Calculated properties

Ga<sub>2</sub>La<sub>3</sub>Ru<sub>2</sub> (P2<sub>1</sub>/m) by r2SCAN meta-GGA -> mean Bader basin volume V<sub>Bader</sub> of La 23.9 Å3, mean Bader basin volume V<sub>Bader</sub> of Ru 23.7 Å3, mean Bader basin volume V<sub>Bader</sub> of Ga 22.7 Å3
Zr2TiNi3PdAs4 (Pm) by r2SCAN meta-GGA -> mean Bader effective charge Q<sub>B</sub> of Zr 1.63 e, mean Bader effective charge Q<sub>B</sub> of Ti 1.43 e, mean Bader effective charge Q<sub>B</sub> of Ni -0.18 e, mean Bader effective charge Q<sub>B</sub> of Pd -0.60 e, mean Bader effective charge Q<sub>B</sub> of As -0.89 e
Ga<sub>5</sub>NbRh<sub>4</sub> (P4/mmm) by r2SCAN meta-GGA -> number of 4p electrons per gallium atom in filled states 2.0, mean energy of the filled gallium 4p states measured from the Fermi level -4.62 eV
Br<sub>6</sub>CdTl<sub>3</sub> (P2<sub>1</sub>/c) by r²SCAN+rVV10 -> thallium 6s density of states at the Fermi energy per eV per thallium atom 0.42, thallium 6p density of states at the Fermi energy per eV per thallium atom 0.017, cadmium 4d density of states at the Fermi energy per eV per cadmium atom 0.023, bromine 4p density of states at the Fermi energy per eV per bromine atom 0.36
CrAlCl₆ (C2, no. 5) by r²SCAN+U+rVV10 shifted to the HSE06 gap -> n(589 nm, E ⊥ ab) 1.88, refractive index at 589 nm for light polarized along a 1.95, refractive index along the b axis at 589 nm 1.95
Cs<sub>2</sub>FRbSe (P4/mmm) by r²SCAN+rVV10 -> energy spacing of the two uppermost valence bands 0.09 eV
BIr<sub>2</sub>RuSc (P4/mmm) by r2SCAN meta-GGA -> minimum Ir–B interatomic distance 2.04 Å, minimum Ru–B interatomic distance 2.07 Å, minimum Sc–Ru interatomic distance 2.89 Å
Ga<sub>2</sub>O<sub>4</sub>Ra (P6<sub>3</sub>22) by r2SCAN meta-GGA -> number of 4s electrons per gallium atom in filled states 0.5, centre of gravity of the occupied Ga 4s states with respect to the top of the valence band -5.06 eV, number of 4p electrons per gallium atom in filled states 0.9, centre of gravity of the occupied Ga 4p states with respect to the top of the valence band -2.98 eV, number of 2p electrons per oxygen atom in filled states 5.1, centre of gravity of the occupied O 2p states with respect to the top of the valence band -1.47 eV